Computed values

amorphous Si3N4 with 4.3 NH2 and 4.3 NH per nm², reaction NH2* + aniline → NHPh* + NH3 (surface group's replacement), lateral cell size 1.16 nm² | transition-state theory on r2SCAN+rVV10 (remark: not checked against measurements; a lower path may exist; its edge-sharing tetrahedra may be unusually reactive; one patch of a glass that a learned potential made) | log10 of the rate constant of crossing the barrier in s⁻¹ (from the adsorbed state, 100 °C): -11.2 | log10 of the rate constant of crossing the barrier in s⁻¹ (from the adsorbed state, 200 °C): -6.1 | log10 of the rate constant of crossing the barrier in s⁻¹ (from the adsorbed state, 300 °C): -2.8 | log10 of the rate constant of crossing the barrier in s⁻¹ (from the adsorbed state, 400 °C): -0.5
trigonal Al3Pt2 [P-3m1], Pt excess of 0.2 at.% | r2SCAN + transition-state theory with r2SCAN vibrations (remark: this method missed its lab check on diffusion in compounds; a lower path may exist) | Arrhenius activation energy at 300 °C of the net-transport (not tracer) diffusivity of Al (along c): 2.03 eV | log10 of the net-transport (not tracer) diffusivity of Al in cm²/s at 100 °C (along c): -30.7 | log10 of the net-transport (not tracer) diffusivity of Al in cm²/s at 300 °C (along c): -21.1 | log10 of the net-transport (not tracer) diffusivity of Al in cm²/s at 400 °C (along c): -18.4 | prefactor of the net-transport (not tracer) diffusivity of Al (along c): 0.0006 cm²/s | activation volume of the net-transport (not tracer) diffusivity of Al (along c): 1.25 atomic volumes
Co_Si at the CoSi2(111)/3C-SiC(111) coincidence interface with Si termination on both sides, 1 antisite/1.10 nm², 9:13 surface-cell match, twist angle 13.9°, strain in SiC of 1.5% and 1.5% | DFT-r2SCAN (remark: not checked against measurements; an idealized interface, with no sites tried inside the SiC) | free-surface segregation energy from a substitutional site in bulk CoSi2 (negative if bound) (antisite atom on the CoSi2 fracture surface): -1.00 eV
gaseous InCl(OiPr), name: chloro(isopropoxo)indium | PBE0-D3(BJ)//ωB97X-D3(BJ) (remark: not checked against measurements; the ion is at best metastable) | adiabatic ionization energy: 7.48 eV
the gas-phase dissociative ionization e⁻ + Co(CO)(NO) → Co(NO) + CO⁺ + 2 e⁻ | r2SCAN-D4//ωB97X-D3(BJ) (remark: not checked against measurements; a ground state's spin is unsure; lacks the spin-orbit correction) | thermochemical threshold energy at 0 K: 16.24 eV
amorphous In-Zn-O with In:Zn = 2:1, O atom (bonded to 2 In and 2 Zn; 3.41 Å from the defect) at an O vacancy (charge +2; the missing O was bonded to 1 In and 3 Zn; nearest metals Zn at 2.0 Å, Zn at 2.0 Å, Zn at 2.3 Å, In at 2.7 Å and In at 3.3 Å) | DFT-r2SCAN (remark: not checked against measurements; a learned potential made the glass; without the cell's charged background, about 0.2 eV higher per unit of positive charge; with the core hole its sign may differ) | initial-state O 1s binding-energy shift (relative to its element's mean in the defect-free film): 0.22 eV | initial-state O 1s binding-energy shift (relative to the same atom without the defect): 0.18 eV
wurtzite-type CoO(0001) surface with a bridging OH coverage of 5.7 nm⁻² (model of the native oxide of Co), HfCl4 adsorbed, slab cell with a surface area of 1.40 nm² | HSE06-D3(BJ)//r2SCAN+rVV10 (remark: not checked against measurements; includes a rearrangement of the surface) | molecular adsorption energy (negative if bound): -3.31 eV
dicobalt hexacarbonyl tert-butylacetylene adsorbed on Si(110), with one H on each top Si atom, molecular adsorbate, areal density 0.60 nm⁻² | rev-vdW-DF2//r2SCAN+rVV10 (remark: not checked against measurements) | adsorption energy (negative if bound): -0.66 eV